crystal; case; theory; remark; average ion-clamped dielectric constant ε_∞
tetragonal (P42/nmc) ZrO2 with Al on 6.25% of the cation sites, Ce on 3.12% of the cation sites and compensating vacancies on 1.56% of the O sites; stress-free, one quasi-random Zr29Al2CeO63 cell; r²SCAN; "not checked against measurements; the tetragonal cell is distorted, and is tetragonal only on average"; 4.97
HfO2 in the tetragonal P42/nmc structure with Gd replacing 6.25% of the cations, charge-balanced by vacancies on 1.56% of the O sites; ε_xx = ε_yy = +2% referred to the polar phase's (111) plane, this phase's own lowest-energy orientation, one SQS realization, Hf30Gd2O63; LDA; "not checked against measurements; the tetragonal cell is distorted, and is tetragonal only on average"; 5.09
monoclinic P21/c Hf0.25Zr0.75O2 with 12.5% cation-site Y doping and 3.12% of O sites vacant for charge compensation; σ = 0, single SQS configuration, Zr21Hf7Y4O62; HSE06; not checked against measurements; 4.31
cation-codoped polar orthorhombic ZrO2 containing Al (12.5% of cation sites) and Ta (12.5% of cation sites); σ = 0, single SQS configuration, Zr24Al4Ta4O64; LDA; not checked against measurements; 5.39
Hf0.5Zr0.5O2 in the tetragonal P42/nmc structure with Gd replacing 6.25% of the cations, charge-balanced by vacancies on 1.56% of the O sites; ε_xx = ε_yy = 0% referred to the polar phase's (001) plane, this phase's own lowest-energy orientation, one SQS realization, Hf15Zr15Gd2O63; PBEsol; "not checked against measurements; the tetragonal cell is distorted, and is tetragonal only on average"; 5.25
Hf0.5Zr0.5O2 in the tetragonal P42/nmc structure with Gd replacing 12.5% of the cations, charge-balanced by vacancies on 3.12% of the O sites; ε_xx = ε_yy = 0% referred to the polar phase's (111) plane, this phase's own lowest-energy orientation, one SQS realization, Hf14Zr14Gd4O62; r²SCAN; "not checked against measurements; the tetragonal cell is distorted, and is tetragonal only on average; nearer to cubic than to tetragonal"; 4.80
monoclinic (P21/c) Hf0.5Zr0.5O2 with Al on 6.25% of the cation sites, Sc on 6.25% of the cation sites and compensating vacancies on 3.12% of the O sites; stress-free, one quasi-random Hf14Zr14Al2Sc2O62 cell; LDA; not checked against measurements; 5.00
tetragonal HfO2 (P42/nmc); -1% biaxial strain relative to the polar phase's (001) plane, lowest-energy orientation for this phase; PBEsol; not checked against measurements; 5.18
monoclinic (P21/c) ZrO2 with Gd on 3.12% of the cation sites, Ga on 3.12% of the cation sites and compensating vacancies on 1.56% of the O sites; stress-free, one quasi-random Zr30GdGaO63 cell; PBEsol; not checked against measurements; 5.22
t-HfO2 (space group P42/nmc) co-doped with 6.25% Al and 3.12% Ti on cation sites plus 1.56% compensating V_O per O site; σ = 0, single SQS configuration, Hf29Al2TiO63; PBEsol; "not checked against measurements; the tetragonal cell is distorted, and is tetragonal only on average"; 5.06
monoclinic HfO2 of space group P21/c doped with Gd (12.5% of cation sites) and Ce (6.25% of cation sites), compensated by vacancies on 3.12% of O sites; σ = 0, single SQS configuration, Hf26Gd4Ce2O62; r2SCAN+rVV10; not checked against measurements; 4.59
cation-codoped polar orthorhombic ZrO2 containing In (3.12% of cation sites) and Nb (3.12% of cation sites); σ = 0, single SQS configuration, Zr30InNbO64; r²SCAN; not checked against measurements; 5.07
(Sc, Ta)-codoped t-Hf0.5Zr0.5O2 (P42/nmc) with dopants on 3.12% and 3.12% of cation sites, respectively; σ = 0, single SQS configuration, Hf15Zr15ScTaO64; r²SCAN; not checked against measurements; 4.92
polar orthorhombic (Pca21) Hf0.5Zr0.5O2 with La on 3.12% of the cation sites and Ta on 3.12% of the cation sites; stress-free, one quasi-random Hf15Zr15LaTaO64 cell; r²SCAN; not checked against measurements; 4.89
cation-codoped polar orthorhombic Hf0.5Zr0.5O2 containing Sc (3.12% of cation sites) and P (3.12% of cation sites); σ = 0, single SQS configuration, Hf15Zr15ScPO64; r²SCAN; not checked against measurements; 4.79
tetragonal-phase ZrO2 (P42/nmc) with substitutional nitrogen on 3.12% of the anion sublattice and 1.56% of oxygen sites left empty as compensating vacancies; Zr32O61N2 supercell, cell shape and volume relaxed to zero stress; HSE06; not checked against measurements; 4.83